First-principles data

Crystal, Space group, System, Theory, Remark, Result
RaCoO6At, P312, "neutral Cu interstitial, 27-atom cell", GGA-PBEsol, -, theoretical HOMO-LUMO energy gap ΔE_HL 0.000 eV
Pt7SbS8, C2, close pair, LDA, -, theoretical HOMO-LUMO energy gap ΔE_HL 0.000 eV
In5GaP2As4, P3m1, "neutral In-on-P antisite defect (next to 4 In), 36-atom cell", HSE, "doubtful: the moment doesn't fit the electron count, so bands are partly filled on this k-mesh", theoretical HOMO-LUMO energy gap ΔE_HL 0.000 eV; net μ_spin per cell 1 μB; maximum site-projected spin moment 0.118 μB
Ag2HgGeS3Te, Cm, "Bi replacing Te, 1 in 4", r²SCAN+D3(BJ), -, theoretical HOMO-LUMO energy gap ΔE_HL 0.000 eV
Cu2CdGeTe4, I-42m, "Bi substituting for Te, 3.12% Bi", LDA, -, theoretical HOMO-LUMO energy gap ΔE_HL 0.000 eV
GeSi3, Pmmn, "neutral Si monovacancy (next to 2 Ge and 2 Si), 32-atom cell", GGA-PBEsol, -, theoretical HOMO-LUMO energy gap ΔE_HL 0.000 eV
Zr3Au2Al, I41/amd, -, MS-PBEl, -, theoretical HOMO-LUMO energy gap ΔE_HL 0.000 eV
MgVO3, Cmcm, -, HISS, -, theoretical HOMO-LUMO energy gap ΔE_HL 5.478 eV; maximum site-projected spin moment 0.782 μB
Sn8GeSi7, P-4, "In substituting for Sn (site 2 of 4), 1 in 16", vdW-DF3-opt1, -, theoretical HOMO-LUMO energy gap ΔE_HL 0.000 eV
wurtzite InAs, P63mc, "Ta replacing In, 6.25% Ta", AM05, -, theoretical HOMO-LUMO energy gap ΔE_HL 0.000 eV
Ag2CdSiS2Se2, Fmm2, "O substituting for S, 1 in 8", GGA-PBEsol, -, theoretical HOMO-LUMO energy gap ΔE_HL 0.188 eV
Al6Ge5, R-3c, "Ni replacing Al, 1 in 24", SOGGA11, -, theoretical HOMO-LUMO energy gap ΔE_HL 0.000 eV
NaNiSO4F, C2/c, "Li replacing Na, 1 in 4", WC, not the ground state, theoretical HOMO-LUMO energy gap ΔE_HL 0.995 eV
MgTi2O5, C2/c, "Sc replacing Ti, 1 in 12", r²SCAN50, -, theoretical HOMO-LUMO energy gap ΔE_HL 5.569 eV; net μ_spin per cell 1 μB; maximum site-projected spin moment 0.657 μB
Na3InCl6, R-3, "Se replacing Cl, 1 in 18", DD-r²SCANH, -, theoretical HOMO-LUMO energy gap ΔE_HL 3.829 eV; net μ_spin per cell 1 μB; maximum site-projected spin moment 0.555 μB
Ba2Zr2O5, P4/mmm, -, M06-SX, "doubtful: the k-points may have missed a band edge, or a crossing of bands", theoretical HOMO-LUMO energy gap ΔE_HL 0.168 eV
Hf4SnSe10, C2/m, "neutral Se monovacancy (site 3 of 5), 30-atom cell", rev-vdW-DF2, -, theoretical HOMO-LUMO energy gap ΔE_HL 0.061 eV
HfTiSnS6, P3m1, "neutral S monovacancy (site 1 of 6), 36-atom cell", HSE06+D3(BJ), -, theoretical HOMO-LUMO energy gap ΔE_HL 0.117 eV
cristobalite-type GeO2, P41212, "Be replacing Ge, 1 in 8", DD-PBE0, -, theoretical HOMO-LUMO energy gap ΔE_HL 2.922 eV; net μ_spin per cell 2 μB; maximum site-projected spin moment 0.450 μB
Ga3Al5P4As4, R3m, "neutral P monovacancy (site 3 of 4), 48-atom cell", LDA, -, theoretical HOMO-LUMO energy gap ΔE_HL 0.000 eV
Pb5CdS6, P-3m1, "Ga replacing Cd, 1 in 4", r²SCAN, "doubtful: the moment doesn't fit the electron count, so bands are partly filled on this k-mesh", theoretical HOMO-LUMO energy gap ΔE_HL 0.000 eV
Cd8S5SeTe2, Pmm2, "P replacing Te, 1 in 4", HSE, -, theoretical HOMO-LUMO energy gap ΔE_HL 0.000 eV; maximum site-projected spin moment 0.374 μB
WMoS3Se, P-3m1, "As substituting for Se, 1 in 6", SCAN+rVV10, -, theoretical HOMO-LUMO energy gap ΔE_HL 0.000 eV
Sn2GeSi9, Pmm2, -, GGA-PBEsol, -, theoretical HOMO-LUMO energy gap ΔE_HL 0.000 eV